| compound | symmetry | method | work function [eV] |
|---|---|---|---|
| Zr₄CN₃(011̄8) | R3̄m | r2SCAN | 2.38 |
| FeMn₃(013) | Pmmm | r2SCAN | 4.11 |
| ZnSc₄(111) | C2/m | PBEsol | 3.56 |
| VNb₂C₃(201̄) | C2/m | r2SCAN | 3.79 |